{"formula": "methylated a-SiO2 (SiOCH model) with 2.8 Si-CH3 and 1.4 OH per nm²", "case": "reaction C2H3O2* + H* → AcOH at a full inhibitor layer of acetic acid (bound by AcOH + OH* → C2H3O2* + H2O; 0.7 per nm²), 1.45 nm² supercell", "xc": "rev-vdW-DF2//r2SCAN+rVV10", "remark": "r2SCAN+rVV10 missed its lab check on layers' densities and losses; a lower path may exist; one patch of a glass that a learned potential made; the products lie above the transition state; the saddle may be that of another motion; the slab may have a lower form", "activation barrier [eV]": 0.81}
{"formula": "Cl-covered Si(001)-2×1", "case": "reaction Ge2H6(g) + Cl* → GeH3* + GeH3Cl(g) (exchange with a surface group; the two bonds swap partners) at a surface Si atom, 2.36 nm² surface cell", "xc": "rev-vdW-DF2//r2SCAN+rVV10", "remark": "not checked against measurements", "activation barrier (from the adsorbed state) [eV]": 2.22, "transition-state energy (relative to the separated reactants) [eV]": 2.01}